Task: estimate the r2SCAN+rVV10 on rescaled r2SCAN geometries result for P at a vacancy trap on the Mo sublattice of Mo3Al (space group Pm-3n, cubic) (remark: not checked against measurements).
Answer: base-10 logarithm of the number of vacancies per host atom needed to bind half of the phosphorus atoms at 100 °C -95.9, base-10 logarithm of the number of vacancies per host atom needed to bind half of the phosphorus atoms at 400 °C -53.5 and base-10 logarithm of the number of vacancies per host atom needed to bind half of the phosphorus atoms at 800 °C -33.8

Task: estimate the RPBE on rescaled r2SCAN geometries result for P trapped at a vacancy of Nb in NbSi2 (space group P6222) (remark: not checked against measurements).
Answer: base-10 logarithm of the number of vacancies per host atom needed to bind half of the phosphorus atoms at 100 °C -33.9, base-10 logarithm of the number of vacancies per host atom needed to bind half of the phosphorus atoms at 400 °C -19.5 and base-10 logarithm of the number of vacancies per host atom needed to bind half of the phosphorus atoms at 800 °C -12.8

Q: What does r2SCAN+rVV10 on rescaled r2SCAN geometries give for P at a vacancy trap on the Ni sublattice of Ni2Al3 (space group P-3m1, trigonal) (remark: not checked against measurements)?
A: The base-10 logarithm of the number of vacancies per host atom needed to bind half of the phosphorus atoms at 100 °C is -13.5, the base-10 logarithm of the number of vacancies per host atom needed to bind half of the phosphorus atoms at 400 °C is -7.6 and the base-10 logarithm of the number of vacancies per host atom needed to bind half of the phosphorus atoms at 800 °C is -4.9.